Calculated properties

At the scalar-relativistic Hartree-Fock level, a pair of neutral Si and Co atoms in vacuum (lowest electronic state found, spin-unrestricted) (remark: unlike r2SCAN's) shows a number of unpaired electrons (nα − nβ) at r = 0.9 Å of 3, a number of unpaired electrons (nα − nβ) at r = 1.1 Å of 3, a number of unpaired electrons (nα − nβ) at r = 1.2 Å of 3, a number of unpaired electrons (nα − nβ) at r = 1.3 Å of 3, a number of unpaired electrons (nα − nβ) at r = 1.4 Å of 3 and a number of unpaired electrons (nα − nβ) at r = 1.5 Å of 3.
According to r2SCAN+rVV10 with HSE06 band edges, Mg on Mo's site in 2H-MoS2 in P63/mmc (with the pure elements as reservoirs) (remark: not checked against measurements) has an energy of defect formation with the Fermi level at the gap centre of 3.09 eV and an equilibrium charge state for a mid-gap Fermi level of -1 e.
At the LAK on r2SCAN geometries level, an O atom (neighbours Ga at 1.84 Å (which has 4 O), Ga at 1.87 Å (2 O), Ga at 1.89 Å (4 O); 2.82 Å from the defect) at an O vacancy holding one H (charge 0; as H on metal; the missing O was bonded to 3 Ga; nearest metals Ga at 1.6 Å, Ga at 1.8 Å, Ga at 2.3 Å, Ga at 3.4 Å and Ga at 3.5 Å) in a-GaZnO (Ga:Zn = 5:1) (remark: not checked against measurements; a learned potential made the glass; this form is never the stable one in HSE06) shows an isotropic ¹⁷O hyperfine constant a_iso of -49.3 MHz, a ¹⁷O hyperfine principal value (smallest in magnitude) of -42.0 MHz, a ¹⁷O HFC tensor principal value of intermediate magnitude of -42.5 MHz and a largest-magnitude principal component of the oxygen-17 hyperfine interaction of -63.3 MHz.
According to r2SCAN+rVV10 on r2SCAN geometries, an extra Rh atom in amorphous HfSiO4 (charge -1, Fermi level at mid-gap, mean over cells' lowest sites) (remark: not checked against measurements; a learned potential made the glass) has an E_sol vs. bulk Rh of 3.04 eV and a solution energy relative to an isolated Rh atom of -2.75 eV.
At the HSE06 on r2SCAN+rVV10 geometries level, wurtzite GaN with Sc on an Ga site and O on an N site, paired, at the 180° domain wall on (213̄0) (an IDB* with a kink every 2½ cells, whose step moves those kinks, charge +1, defect at (0.333, 0.667, 0) and (0.333, 0.667, -0.5) of the non-polar parent's cell, one defect per 87 Å² of wall) (remark: not checked against measurements; uncorrected for its images' field, which can attract the wall) shows a barrier to the wall stepping through the defect in the more favourable direction of 0.722 eV, a ΔE‡ of the domain-wall step through the defect, harder direction of 0.897 eV, a highest overall energy barrier for domain-wall motion past the defect in the easier direction of 1.289 eV and an overall DW propagation barrier across the defect site (harder direction) of 1.530 eV.
At the ωB97M-V//ωB97X-D3(BJ) level, the gas-phase dissociation TaF4(NH2) → TaF4 + NH2 (remark: not checked against measurements) shows an energy required to break the bond at T = 0 K of 4.21 eV.
At the r2SCAN+rVV10 level, boron-doped wurtzite AlN, 8.33% of cation sites, column-ordered along the c direction (stress-free, Al44B4N48 cell, uniform polarization reversal through the layered hexagonal structure) shows a ferroelectric polarization Ps along c, half of the total reversal 2P_s of 138.5 μC/cm2, a mean anion–cation relative displacement of 1.157 Å and a Z* of an anion averaged over its travel of -2.97 e.
At the PBE0-D3(BJ)/SMD//B3LYP-D4 level, the aqueous oxidation of the Si-H bond of Si(GeH3)(SiH3)(OH)-H (a cluster model of SiGe) by peracetic acid (3 further explicit waters, etchant at 1 mol/L, an alternative to the lowest path found, multistep oxidation) (remark: this method missed its lab check) shows a maximum Gibbs energy rise from the reactants or any minimum to a later transition state at 25 °C of 86.4 kJ mol⁻¹.
According to RPBE on r2SCAN+rVV10 geometries, single lead adatom on suspended monolayer HfSe₂ (1T polytype) without defects (remark: the same calculation in r2SCAN+rVV10 missed its lab check; may not be converged) has an adsorption energy at the most stable site, relative to the isolated atom (positive = bound) of 1.55 eV and a saddle-point energy for permeation relative to the free atom of 2.29 eV.
According to harmonic transition-state theory on optB88-vdW//rev-vdW-DF2, the decomposition TiCl* ⟶ Ti* + Cl* over N/Ti-terminated TiN(100) (remark: the same calculation in rev-vdW-DF2 missed its lab check on barriers) has a decadic logarithm of the forward rate coefficient in s⁻¹ at 200 °C of 0.7, a decadic logarithm of the forward rate coefficient in s⁻¹ at 300 °C of 2.8, a decadic logarithm of the forward rate coefficient in s⁻¹ at 400 °C of 4.3 and a log10(k_rev/s⁻¹) at 300 °C, per site at unit coverages of 12.1.
At the HSE06 level, Ni₃Zr₂Si₄ in Cmce, no. 64 (r2SCAN structure, axes a < c < b) shows a ballistic conductance per unit area across the (001) plane of 0.394 ×10¹⁵ S/m², a ballistic conductance per unit area across the (100) plane of 0.436 ×10¹⁵ S/m², a ballistic conductance per unit area across the (010) plane of 0.235 ×10¹⁵ S/m², a ballistic conductance per unit area across the (110) plane of 0.426 ×10¹⁵ S/m², a ballistic conductance per unit area across the (101) plane of 0.424 ×10¹⁵ S/m² and a ballistic conductance per unit area across the (011) plane of 0.372 ×10¹⁵ S/m².
At the RPBE ΔSCF on r2SCAN+rVV10 geometries level, an F atom (bonded to Ir of the surface) of adsorbed atomic F on p(2×2)-O/Ir(111) (0.25 ML, fcc hollow) (coverage 0.98 per nm²) (remark: its lab check passed, but had no case like this) shows a binding energy of the F 1s photoemission line (zero at the Fermi level, calibrated using one measured line) of 681.96 eV.
According to HSE06 on r2SCAN+rVV10 geometries, scandium-doped wurtzite GaN, 33.3% of cation sites, column-ordered along the c direction (stress-free, Ga32Sc16N48 cell) (remark: this method missed its lab check) has a calculated band gap (counting any defect levels) of 3.80 eV.
According to PW6B95-D3(BJ)//ωB97X-D3(BJ), the reactant complex of the gas-phase reaction Ru(chd)(CO)2 + SiH3OH → RuH(OSiH3)(chd)(CO)2 (singlet; second reactant: a molecular model of a lone silanol, in its smallest model; surface modeled: silica; chd: 1,3-cyclohexadiene) (remark: not checked against measurements) has a H − H(separated reactants) at 298 K of -103.2 kJ mol⁻¹.
At the r2SCAN-D4//ωB97X-D3(BJ) level, the gas-phase dissociative ionization e⁻ + CHFCl → CFCl + H⁺ + 2 e⁻ (remark: not checked against measurements) shows a reaction threshold energy from thermochemistry at 0 K of 17.01 eV.
According to DD-PBE0 on r2SCAN geometries, an extra Li atom in silicon-rich hydrogenated amorphous silicon nitride (SiN:H) with 13% H (Fermi level at mid-gap) (remark: not checked against measurements; the glass is a bond-switching model) has a charge state with the lowest formation energy of 1 e.
According to HSE06, the Li–H complex (Li_Ga–Hᵢ) in beta-gallium(III) oxide (in its lowest form at each charge) (remark: the supercell may bias an open shell's anisotropy; not checked against measurements) has a lowest principal elastic dipole moment at charge 0 (positive sign: defect expands the lattice) of -1.7 eV, an intermediate eigenvalue of the elastic dipole tensor in charge state 0 (positive for lattice expansion) of 2.5 eV and a P1 in the 0 charge state (elastic dipole principal values ordered P1 ≥ P2 ≥ P3, positive for dilatation of the crystal) of 6.7 eV.
At the PBE0-D3(BJ) level, gaseous GaCl2(OH) shows an electric dipole moment of 1.38 D, a HOMO eigenvalue of -9.44 eV, a calculated E_LUMO − E_HOMO of 7.65 eV, a ZPE of 43.0 kJ mol⁻¹, a S⦵(298 K) of 334 J/(mol K) and a strongest infrared absorption peak, harmonic wavenumber of 730 cm-1.
At the r2SCAN+rVV10 level, oxygen-deficient ZrO₂ in the antipolar Pbca phase, with 3.12% of oxygen sites empty and no charge compensation (stress-free, Zr32O62 cell) shows an average AIM (Bader) charge of Zr of 2.61 e and an average AIM (Bader) charge of O of -1.35 e.
At the r2SCAN + T-matrix and Boltzmann transport level, Pt on Si's site in diamond cubic Si in Fd-3m (neutral, 1e20 defects/cm³, 300 K, relaxation-time approximation) (remark: this method missed its lab check; rough, as its electronic state depends on the k-points; rough, as an atom is too loosely held to be harmonic) shows a phonon frequency at 50% cumulative lattice thermal conductivity of 5.2 THz and a MFP below which phonons contribute 50% of the lattice thermal conductivity of 24 nm.
At the r2SCAN+rVV10 level, a 2-atom Mo cluster on Al(111) (lowest flat-lying form) shows a shortest intracluster Mo–Mo distance of 2.17 Å, a nearest-neighbor distance to a surface Al atom of 2.50 Å, a net Hirshfeld spin moment of the cluster of 0.2 Bohr magnetons and a cluster/support interaction energy with the isolated cluster kept at its adsorbed geometry (positive for attraction) of 4.53 eV.
According to PBEsol on rescaled r2SCAN geometries, Cᵢ migration in cobalt monosilicide in P2₁3, no. 198 (remark: not checked against measurements) has an activation barrier for 3D migration neglecting zero-point vibrational energy of 0.62 eV and a migration energy Em for three-dimensional diffusion including r2SCAN ZPE of 0.60 eV.
According to transition-state theory with Eckart tunneling on PBE0-D3(BJ)//ωB97X-D3(BJ), the gas-phase ligand-exchange reaction Co(CH₂CHCH₂)(CO)₃ + SiH₃N(CH₃)₂ → Co(N(CH₃)₂)(CO)₃ + SiH₃CH₂CHCH₂ (remark: not checked against measurements; needs a change of spin, so may be far slower) has a base-10 logarithm of the bimolecular rate constant in cm³ molecule⁻¹ s⁻¹ for the triplet path at 100 °C in the high-pressure limit of -40.0, a base-10 logarithm of the bimolecular rate constant in cm³ molecule⁻¹ s⁻¹ for the triplet path at 200 °C in the high-pressure limit of -34.6, a base-10 logarithm of the bimolecular rate constant in cm³ molecule⁻¹ s⁻¹ for the triplet path at 300 °C in the high-pressure limit of -31.0 and a base-10 logarithm of the bimolecular rate constant in cm³ molecule⁻¹ s⁻¹ for the triplet path at 400 °C in the high-pressure limit of -28.5.
According to ωB97M-V without VV10//ωB97X-D3(BJ), gaseous Ni(OH)(acac) (name: (acetylacetonato)(hydroxo)nickel) has a μ of 4.40 D.